With rev-vdW-DF2//r2SCAN+rVV10, we obtain for the etch step (*O)2Si(OH)2 + H2O(g) → (*O)Si(OH)3 + *OH (H2O breaking the Si-O back bond, with a neighbouring group of the surface as the proton's relay) on amorphous SiO₂ surface with 4.1 OH nm⁻² (at a site where one Si atom starts bonded to O at 1.60, O at 1.63, O at 1.64, O at 1.64 Å, 1.45 nm² cell) (remark: r2SCAN+rVV10 missed its lab check on barriers; a higher saddle may lie on the way; one patch of a glass that a learned potential made; one site of one small amorphous model; the surface is metastable, as it has a lower form) a ΔE‡ relative to the adsorbed state of 2.07 eV, a transition state energy with respect to the separated reactants of 1.43 eV and a barrier height for the reverse reaction of 1.57 eV.

Calculations on the reaction Si-H* + PCl3 → Si-Cl* + PHCl2 on Si(110) surface with each topmost Si atom capped by one hydrogen atom (1.25 nm² cell) with rev-vdW-DF2//r2SCAN+rVV10 (remark: r2SCAN+rVV10 missed its lab check on barriers) yield a ΔE‡ (from the adsorbed state) of 1.78 eV and an ETS relative to the separated reactants of 1.48 eV.